Simulation summary

CaMgO6Ti2 [Pmn2_1] by rigid-ion Morse (force field) (remark: doubtful: the cell and its end members may not have kept one structure) -> energy relative to the composition-weighted average of CaTiO3 and MgTiO3 in their Pnma forms 26.19 meV per atom